Simulation summary

1. single Si adatom supported on a WSe2 monolayer sheet: r²SCAN+rVV10 d(ad–Se), shortest, most stable site 2.36 Å, height h at the preferred adsorption site, above the top atom of the clean surface 2.33 Å, net Bader charge at the lowest-energy adsorption site 0.27 e, abs(ms) of the adatom from Hirshfeld partitioning, lowest-energy adsorption site 1.36 μ_B
2. a single Pt adatom on monolayer 1T-HfSe2: r²SCAN+rVV10 nearest-neighbour distance to Se at the saddle point for the most facile hop 2.35 Å, saddle-point height over the outermost atom of the clean surface, lowest-energy hopping path 0.24 Å, q_Bader at the saddle point of the easiest hop -0.42 e, abs(μ_spin) on the adatom (Hirshfeld, easiest-hop saddle) 0.00 μ_B